Calculated properties

Crystal & Symmetry & Functional & Result \\
\hline
C6H2N10O10 & P21/c & r2SCAN + SOC & spin-orbit-induced spin splitting in the valence band 0.00 meV; valence-band linear Rashba/Dresselhaus spin-splitting coefficient 0.00 eV Å; conduction-band spin splitting 0.00 meV; conduction band spin splitting parameter α_c 0.00 eV Å \\
RbLiThSe3 & Cmcm & r2SCAN + SOC & spin-orbit-induced spin splitting in the valence band 0.00 meV; valence-band linear Rashba/Dresselhaus spin-splitting coefficient 0.00 eV Å; conduction-band spin splitting 0.00 meV; conduction band spin splitting parameter α_c 0.00 eV Å \\
NaBaScSi2O7 & P2_1/m & r2SCAN + SOC & spin-orbit-induced spin splitting in the valence band 0.00 meV; valence-band linear Rashba/Dresselhaus spin-splitting coefficient 0.00 eV Å; conduction-band spin splitting 0.00 meV; conduction band spin splitting parameter α_c 0.00 eV Å \\
CsLaMgI6 & P312 & r2SCAN + SOC & spin-orbit-induced spin splitting in the valence band 10 meV; valence-band linear Rashba/Dresselhaus spin-splitting coefficient 0.08 eV Å; conduction-band spin splitting 1 meV \\
Rb2GeTeO6 & R3 & r2SCAN + SOC & spin-orbit-induced spin splitting in the valence band 2 meV; conduction-band spin splitting 0.00 meV \\
Rb3P2Br9 & P-3m1 & r2SCAN + SOC & spin-orbit-induced spin splitting in the valence band 0.00 meV; valence-band linear Rashba/Dresselhaus spin-splitting coefficient 0.00 eV Å; conduction-band spin splitting 0.00 meV; conduction band spin splitting parameter α_c 0.00 eV Å \\
HgCr2O7 & P32 & r2SCAN + SOC & spin-orbit-induced spin splitting in the valence band 0.00 meV; valence-band linear Rashba/Dresselhaus spin-splitting coefficient 0.06 eV Å; conduction-band spin splitting 4 meV \\
Ruddlesden-Popper Ba4Zr3S10 & I4/mmm & r2SCAN + SOC & spin-orbit-induced spin splitting in the valence band 0.00 meV; valence-band linear Rashba/Dresselhaus spin-splitting coefficient 0.00 eV Å; conduction-band spin splitting 0.00 meV; conduction band spin splitting parameter α_c 0.00 eV Å \\